Simulation summary

* zircon lutetium orthovanadate: RPBE highest phonon at Γ with LO-TO splitting 911 cm⁻¹
* monoclinic KEuGeS$_4$ (P2$_1$, #4): DFT-LDA (remark: the same as without the splitting, since it is a metal in LDA) highest phonon at Γ with LO-TO splitting 421 cm⁻¹
* monoclinic Li$_3$NiCoMnO$_6$ (C2, #5): DFT (r2SCAN) (remark: with HSE06's ε∞) highest phonon at Γ with LO-TO splitting 704 cm⁻¹
* orthorhombic yttrium barium copper oxide (Ba$_2$YCu$_3$O$_7$) (Pmmm, #47): vdW-DF3-opt2 (remark: the same as without the splitting, since it is a metal in vdW-DF3-opt2) highest phonon at Γ with LO-TO splitting 576 cm⁻¹
* cubic potassium cobalt fluoride: DFT-LDA (remark: the same as without the splitting, since it is a metal in LDA) highest phonon at Γ with LO-TO splitting 486 cm⁻¹
* orthorhombic potassium sulfate (K$_2$SO$_4$) (Pnma, #62): HSE06+D3 highest phonon at Γ with LO-TO splitting 1230 cm⁻¹
* 9R-barium ruthenate: r²SCAN+D4 (remark: the same as without the splitting, since it is a metal in r²SCAN+D4) highest phonon at Γ with LO-TO splitting 642 cm⁻¹
* orthorhombic sodium nitrite (NaNO$_2$) (Imm2, #44): r²SCAN0 highest phonon at Γ with LO-TO splitting 1505 cm⁻¹
* rhombohedral Sn$_4$As$_3$ (R$\bar{3}$m, #166): LAK (remark: the same as without the splitting, since it is a metal in LAK) highest phonon at Γ with LO-TO splitting 173 cm⁻¹
* β-magnesium silicide: r²SCANh highest phonon at Γ with LO-TO splitting 359 cm⁻¹, LO phonon at Γ 359 cm⁻¹ [observed: zone-centre LO phonon = 350 cm⁻¹ (300 K, free-carrier Drude term subtracted, dispersive Fourier reflection spectroscopy)]
* geikielite (MgTiO3) (R-3): revPBE highest phonon at Γ with LO-TO splitting 768 cm⁻¹
* BaFe12O19 (P63/mmc): r²SCAN+D4 (remark: with PBEsol+U's ε∞) highest phonon at Γ with LO-TO splitting 692 cm⁻¹
* Ti2AlC MAX phase (P63/mmc): optB88-vdW (remark: the same as without the splitting, since it is a metal in optB88-vdW) highest phonon at Γ with LO-TO splitting 637 cm⁻¹
* NiO (Fm-3m): PBE+U highest phonon at Γ with LO-TO splitting 550 cm⁻¹, LO phonon at Γ 550 cm⁻¹ [observed: zone-centre LO phonon = 560 cm⁻¹ (NaCl-type, 298 K, black NiO, cation deficient, infrared)]
* cubic europium(II) fluoride: HSEsol highest phonon at Γ with LO-TO splitting 354 cm⁻¹, LO phonon at Γ 354 cm⁻¹ [observed: zone-centre LO phonon = 347 cm⁻¹ (fluorite, 298 K)]
* orthorhombic terbium manganite (TbMnO$_3$) (Pnma, #62): RPBE highest phonon at Γ with LO-TO splitting 638 cm⁻¹